First-principles data

Q: What does DFT-HSE06 give for the neutral Cu interstitial in C2 Ge6 Si7 Sn1 (Imm2, orthorhombic) (supercell of 32 atoms)?
A: The density of states N(E) averaged over approximately E_F ± 0.4 eV is 0.149 states/eV per atom.

Task: estimate the DFT (LDA) result for a (110)-oriented surface of Ag-Cu-Zn compound AgCu₄Zn₅ (P4/mmm, tetragonal) (8.1-Å-thick slab) (remark: doubtful: it includes the strain energy of another functional's geometry).
Answer: specific surface energy 1.48 J m⁻²

Task: estimate the DFT-r2SCAN result for a (112̄0)-oriented surface of Ca2 Lu1 O6 Sb1 (R3̄, rhombohedral) (11.4-Å-thick slab).
Answer: electron affinity 3.08 eV

Q: What does M05-2X give for tin sesquiselenide (Cc, monoclinic)?
A: The calculated maximum gap around the Fermi energy is 3.601 eV and the calculated occupied-unoccupied gap is 3.601 eV.

Task: estimate the r2SCAN-L result for the magnesium rhodium antimonide MgRhSb (F4̄3m, cubic).
Answer: density of states N(E) averaged over approximately E_F ± 0.2 eV 0.594 states/eV per atom and average electron speed at the Fermi level 7.089 10⁵ m/s

Q: What does rVV10 give for V substituting for Pt (site 1 of 3) in TaPt3Se6Te2 (P3m1) (1 in 9) (remark: doubtful)?
A: The M_tot per cell is 1.678 μB.

Q: What does r2SCAN+rVV10 give for the magnesium mercury zinc telluride Mg₂HgZn₂Te₅ (Imm2, orthorhombic)?
A: The electron effective mass m* is 0.13 m_0.

Q: What does evGW0@r2SCAN give for a nanosheet of As1 I1 Te1 (P2₁/m, monoclinic) (1 layer thick)?
A: The calculated electronic band gap is 2.25 eV.

Q: What does PBEsol+U give for a neutral Cu interstitial in SrGeF6 (R-3) (32-atom cell)?
A: The M_tot per cell is 1 μB and the maximum local spin moment is 0.510 μB.

Q: What does SCAN+rVV10 give for the (11-20) surface of PdSnSe2 (R-3m) (7.9 Å film) (remark: doubtful: it includes the strain energy of another functional's geometry)?
A: The specific surface energy is 0.58 J m⁻².

Q: What does DFT-HSE06 give for a neutral Hg-on-Cd antisite in CdHgSeTe (R3m) (28-atom cell)?
A: The calculated occupied-unoccupied gap is 0.071 eV.

Task: estimate the DFT-r2SCAN result for Ga substituting for Zn (site 2 of 2) in HgZnTe2 (P2) (1 in 6).
Answer: a-axis lattice constant 6.416 angstrom, unit-cell parameter b 6.394 angstrom, lattice constant c 9.965 angstrom, average of the 4 shortest interatomic distances from the doping site 2.699 angstrom and relative change in volume per atom 1.587 %